Computed values

## monoclinic HfO2(-111) hydroxylated to 2.3 bridged and 2.3 terminal OH groups/nm², surface Hf atom (bonded to 6 O, and to O of the adsorbate; 1.6 Å below the adsorbate-free surface's top heavy atom; one of 2 alike) beside the adsorbed product of the step O-H* + Si(nPr)(OMe)3 → O-Si(nPr)(OMe)2* + MeOH, at a coverage of 0.76/nm²
r2SCAN ΔSCF on r2SCAN+rVV10 geometries results
remark: its lab check passed, but had no case like this; its calibration, in a metal, may not carry over; the product may have lower forms; less sure for a transition metal in a compound
Hf 4f7/2 core-electron binding energy (CEBE) from the adsorbate-free substrate's vacuum level on a scale anchored to one measured line: 21.47 eV